reaction MoO₂F₂* + Si* → MoO₂F* + SiF* on Mo(110) precovered with 10.7 Si per nm², in-plane cell area 1.12 nm² by harmonic transition-state theory on rev-vdW-DF2 (remark: this method missed its lab check on clean surfaces' barriers; the surface itself rearranges; an adsorbed state may be short-lived; may be too fast, as any rise to the separated fragments isn't counted) => log10 of the forward rate coefficient in s⁻¹ per surface site at 200 °C, for unit coverages of the reactants 7.3, log10 of the forward rate coefficient in s⁻¹ per surface site at 300 °C, for unit coverages of the reactants 8.2, log10 of the forward rate coefficient in s⁻¹ per surface site at 400 °C, for unit coverages of the reactants 8.9
reaction Ir(MeCp)* + H* → Ir* + MeCpH* on Ir(100), MeCpH: 1-methylcyclopentadiene by harmonic transition-state theory on optB88-vdW//rev-vdW-DF2 (remark: the same calculation in rev-vdW-DF2 missed its lab check on barriers; only an estimate, as no saddle converged) => log10 of the forward rate coefficient in s⁻¹ per surface site at 200 °C, for unit coverages of the reactants -9.3, log10 of the forward rate coefficient in s⁻¹ per surface site at 300 °C, for unit coverages of the reactants -5.5, log10 of the forward rate coefficient in s⁻¹ per surface site at 400 °C, for unit coverages of the reactants -2.9, log10(k_rev/s⁻¹) at 300 °C, per site at unit coverages 2.1
dissociation of adsorbed Ti(CH₃)Cl₃ into adsorbed Ti(CH₂)Cl₃ and H on Si/Ti-terminated C54 TiSi₂(131) (a < b < c setting) by harmonic transition-state theory on optB88-vdW//rev-vdW-DF2 (remark: the same calculation in rev-vdW-DF2 missed its lab check on barriers; a lower path, on which other bonds change too, may exist; it probably has a faster way to split) => decadic logarithm of the forward rate coefficient in s⁻¹ at 200 °C 0.8, decadic logarithm of the forward rate coefficient in s⁻¹ at 300 °C 3.0, decadic logarithm of the forward rate coefficient in s⁻¹ at 400 °C 4.5, log10(k_rev/s⁻¹) at 300 °C, per site at unit coverages 0.2, log10 of the reactive sticking coefficient at 300 °C 0.0
CH₃OH* dissociation to CH₂OH* + H* on O/Rh(111) with 11.9 O atoms/nm², in-plane cell area 1.01 nm² by harmonic transition-state theory on RPBE//rev-vdW-DF2 (remark: the barrier may be too high, as the path starts above the reactants' lowest state) => decadic logarithm of the forward rate coefficient in s⁻¹ at 200 °C 1.4, decadic logarithm of the forward rate coefficient in s⁻¹ at 300 °C 3.4, decadic logarithm of the forward rate coefficient in s⁻¹ at 400 °C 4.9
splitting of surface-bound HCHO into surface-bound HCO and one H adatom on Ru(0001) with C6H5C2H5 preadsorbed at an areal density of 1.3 nm⁻², 1.59 nm² cell, PhEt: ethylbenzene by harmonic transition-state theory on RPBE//rev-vdW-DF2 => decadic logarithm of the forward rate coefficient in s⁻¹ at 200 °C 12.6, decadic logarithm of the forward rate coefficient in s⁻¹ at 300 °C 12.7, decadic logarithm of the forward rate coefficient in s⁻¹ at 400 °C 12.7
AlH(CH₃)₂Cl* + RuCl₃* → Al(CH₃)₂Cl* + RuHCl₃* on RuAl(110) (Al/Ru termination) by harmonic transition-state theory on rev-vdW-DF2 (remark: this method missed its lab check on barriers; an earlier saddle may be higher) => log10 of the forward rate coefficient in s⁻¹ per surface site at 200 °C, for unit coverages of the reactants 12.7, log10 of the forward rate coefficient in s⁻¹ per surface site at 300 °C, for unit coverages of the reactants 12.4, log10 of the forward rate coefficient in s⁻¹ per surface site at 400 °C, for unit coverages of the reactants 12.3, log10(k_rev/s⁻¹) at 300 °C, per site at unit coverages 6.9
reaction Ni(tmeda)Cl2* → Ni(CH3N(CH2)CH2CH2N(CH3)CH3)Cl2* + H* on Ni/Si-terminated NiSi(111) precovered with 5.2 Cl per nm², 1.54 nm² cell, tmeda: tetramethylethylenediamine by harmonic transition-state theory on optB88-vdW//rev-vdW-DF2 (remark: the same calculation in rev-vdW-DF2 missed its lab check on clean surfaces' barriers; the layer rearranges into a higher form than its reference, and a lower one may exist; the search may have missed a lower arrangement of the layer; may be too fast, as any rise to the separated fragments isn't counted) => decadic logarithm of the forward rate coefficient in s⁻¹ at 200 °C -7.9, decadic logarithm of the forward rate coefficient in s⁻¹ at 300 °C -4.4, decadic logarithm of the forward rate coefficient in s⁻¹ at 400 °C -1.9, decadic logarithm of the reactive sticking coefficient at 300 °C in the absence of blocking by the layer -10.2
loss of one Br atom from adsorbed MoOBr to the surface, forming MoO* and Br*, on Si-terminated Mo₅Si₃(110) by harmonic transition-state theory on r2SCAN+rVV10//rev-vdW-DF2 (remark: the same calculation in rev-vdW-DF2 missed its lab check on barriers; the barrier may be too low, as DFT didn't follow the whole path) => decadic logarithm of the forward rate coefficient in s⁻¹ at 200 °C -1.4, decadic logarithm of the forward rate coefficient in s⁻¹ at 300 °C 1.2, decadic logarithm of the forward rate coefficient in s⁻¹ at 400 °C 3.0, log10(k_rev/s⁻¹) at 300 °C, per site at unit coverages 3.0
decomposition of CH₃CCH₃* into CH₃CCH₂* and H* over the Mo/Si-terminated (110) facet of MoSi₂ in its tetragonal phase by harmonic transition-state theory on optB88-vdW//rev-vdW-DF2 (remark: the same calculation in rev-vdW-DF2 missed its lab check on barriers) => decadic logarithm of the forward rate coefficient in s⁻¹ at 200 °C 6.6, decadic logarithm of the forward rate coefficient in s⁻¹ at 300 °C 7.7, decadic logarithm of the forward rate coefficient in s⁻¹ at 400 °C 8.5, log10(k_rev/s⁻¹) at 300 °C, per site at unit coverages 7.2
surface step AlH(CH₃)₂(ads) → AlH(CH₃)(ads) + CH₃(ads) on Al/Ni-terminated NiAl(110) with a preadsorbed CH₃ coverage of 5.3 nm⁻², in-plane cell area 0.94 nm² by harmonic transition-state theory on r2SCAN+rVV10//rev-vdW-DF2 (remark: the same calculation in rev-vdW-DF2 missed its lab check on clean surfaces' barriers) => decadic logarithm of the forward rate coefficient in s⁻¹ at 200 °C 6.5, decadic logarithm of the forward rate coefficient in s⁻¹ at 300 °C 7.5, decadic logarithm of the forward rate coefficient in s⁻¹ at 400 °C 8.3, log10(k_rev/s⁻¹) at 300 °C, per site at unit coverages 8.7, decadic logarithm of the reactive sticking coefficient at 300 °C in the absence of blocking by the layer 0.0
SiH₂I₂(a) → SiHI₂(a) + H(a) on Si-terminated CoSi₂(111) predosed to a coverage of 6.3 I atoms/nm², in-plane cell area 1.12 nm² by harmonic transition-state theory on rev-vdW-DF2 (remark: this method missed its lab check on clean surfaces' barriers; the layer has a lower arrangement that the search missed) => decadic logarithm of the forward rate coefficient in s⁻¹ at 200 °C 4.5, decadic logarithm of the forward rate coefficient in s⁻¹ at 300 °C 6.1, decadic logarithm of the forward rate coefficient in s⁻¹ at 400 °C 7.2, decadic logarithm of the reactive sticking coefficient at 300 °C in the absence of blocking by the layer -6.7
the reaction cyclo[CCCH2CHCCHCH2CH]* + O* → cyclo[CCCHCH2CHCCHCH]* + OH* on Pt(111) by harmonic transition-state theory on r2SCAN+rVV10//rev-vdW-DF2 (remark: the same calculation in rev-vdW-DF2 missed its lab check on barriers) => log10 of the forward rate coefficient in s⁻¹ per surface site at 200 °C, for unit coverages of the reactants -2.7, log10 of the forward rate coefficient in s⁻¹ per surface site at 300 °C, for unit coverages of the reactants 0.1, log10 of the forward rate coefficient in s⁻¹ per surface site at 400 °C, for unit coverages of the reactants 2.1, log10(k_rev/s⁻¹) at 300 °C, per site at unit coverages 0.7